Computed values

linear response in r²SCAN predicts that tetragonal NbV₂Si in P4₂/mmc (spin-orbit: if heavy) has an electron-phonon coupling parameter λel-ph of 1.10.